Computed values

* Ra3Ir(CN)3 (P63/m): DFT-r2SCAN d<sub>NN</sub>(C–N) 1.23 Å, d<sub>NN</sub>(Ir–C) 1.89 Å, d<sub>NN</sub>(Ra–N) 2.85 Å
* tetragonal Sc<sub>5</sub>PtGa<sub>4</sub> (P4/mmm): DFT-r2SCAN unscreened Drude plasma energy 3.37 eV, smallest principal value of unscreened ħω_p 2.34 eV, lowest plasmon energy ħω_pl 13.93 eV, localized surface plasmon resonance quality factor −ε<sub>1</sub>/ε<sub>2</sub> at 633 nm 0.11, solar absorptance α<sub>s</sub> (opaque) 41 %, visible light transmittance of a 10 nm film 22 %
* orthorhombic Sr<sub>2</sub>SiN<sub>2</sub> (Cmce): DFT-r2SCAN 450 nm reflectance 20 %, 550 nm reflectance 19 %, 633 nm reflectance 17 %, 650 nm reflectance 17 %
* tetragonal Na<sub>4</sub>HgTl<sub>3</sub> (P-4m2): DFT-r2SCAN small-sphere absorption in water over the 400–700 nm range 15 μm²/μm³, small-sphere absorption in water over the 700–1350 nm range 4.1 μm²/μm³
* monoclinic BiCoSnO<sub>5</sub> (C2/c): r2SCAN+U m<sub>h</sub> at 10° to [100] 1.9 m₀, hole effective mass along [010] 8.0 m₀, hole effective mass at 10° from the normal to the ab plane 15 m₀
* trigonal KPaPd<sub>2</sub>Sb<sub>2</sub> (P-3m1): r2SCAN+rVV10 avg. Bader charge (K) 0.77 e, avg. Bader charge (Pa) 1.80 e, avg. Bader charge (Pd) -0.77 e, avg. Bader charge (Sb) -0.51 e
* orthorhombic La<sub>3</sub>Pt<sub>4</sub>Si<sub>4</sub> (Immm): DFT-r2SCAN resistivity–mean free path product along the worst axis 26.2 ×10⁻¹⁶ Ω m²
* BiSbCl (C2/m): r2SCAN + SOC spin-orbit-induced spin splitting in the valence band 0.00 meV, spin-splitting parameter α of the valence band 0.00 eV Å, conduction-electron spin splitting 0.00 meV, spin-splitting coefficient α<sub>CB</sub> 0.00 eV Å
* monoclinic Y<sub>3</sub>Te<sub>2</sub>Se<sub>2</sub> (C2/m): r2SCAN+rVV10 V/N 29.2 Å³/atom
* CsRb2CrF6 (P-1): r2SCAN+U shifted to the HSE06 gap optical absorption edge at 1 μm⁻¹ (direct transitions only) 8.32 eV, theoretical offset of the absorption onset above the band gap 2.37 eV, optical absorption edge at 10 μm⁻¹ (direct transitions only) 8.60 eV, α<sub>dir</sub>(589 nm) 0.00 per μm, ideal PCE at 0.5 μm absorber thickness (direct transitions only) 0.0 %
* tetragonal Sc<sub>5</sub>Mg<sub>2</sub>Hf (I4/mmm): DFT-r2SCAN formation energy per atom 0.00 eV per atom
* kappa-phase Zr<sub>9</sub>Mo<sub>4</sub>O<sub>3</sub>: DFT-r2SCAN per-atom electron population of the occupied Zr(4d) states 2.9, occupied Zr 4d band center relative to the Fermi level -1.92 eV, per-atom electron population of the occupied Mo(4d) states 5.3, occupied Mo 4d band center relative to the Fermi level -2.23 eV, per-atom electron population of the occupied O(2p) states 4.8, occupied O 2p band center relative to the Fermi level -7.00 eV